First-principles data

Q: What does r²SCAN give for the (100) surface of Fe3Si (Fm-3m) (ending in 2 Fe over FeSi)?
A: The WF is 4.18 eV.